Simulation summary

According to r2SCAN, Ba2IrN2 (I4/mmm) has a magnetic moment of 0.13 μ_B/atom.
According to r2SCAN, tetragonal GaCoLa₂C (#123) has a magnetic moment of 0.00 μ_B/atom.
According to r2SCAN, Fe2NiPd9 (P4/mmm) has a magnetic moment of 0.90 μ_B/atom.
At the r²SCAN+U level, trigonal Os₂NiTlO₈ (#147) shows a magnetic moment of 0.08 μ_B/atom.
According to r2SCAN, CoNi3Al4 (P4/mmm) has a magnetic moment of 0.00 μ_B/atom.
According to r2SCAN, orthorhombic PdCo₂Sc₆ (#71) has a magnetic moment of 0.00 μ_B/atom.
At the r2SCAN level, tetragonal AlGaSr₄ (#123) shows a magnetic moment of 0.01 μ_B/atom.
According to r2SCAN, Ti5Mn24 (I-43m) has a magnetic moment of 0.00 μ_B/atom.
According to r²SCAN+U, tetragonal Fe₂Sr₃O₄Cl₂ (#139) has a magnetic moment of 0.00 μ_B/atom.
According to r2SCAN, tetragonal InSc₅Si₂ (#140) has a magnetic moment of 0.10 μ_B/atom.
At the r²SCAN+U+rVV10 level, monoclinic C₂H₇MnO₈P (#14) shows a magnetic moment of 0.00 μ_B/atom.
At the r2SCAN level, orthorhombic CoNpGe₂ (#63) shows a magnetic moment of 0.00 μ_B/atom.
At the r2SCAN level, tetragonal Zn₂Rh₅Fe (#139) shows a magnetic moment of 0.00 μ_B/atom.
At the r2SCAN level, hexagonal MnNa₆S₄ (#186) shows a magnetic moment of 0.00 μ_B/atom.
According to r2SCAN, hexagonal PdCo₃Sc₂ (#194) has a magnetic moment of 0.55 μ_B/atom.
According to r2SCAN, Sc6ZnSn2 (P-62m) has a magnetic moment of 0.52 μ_B/atom.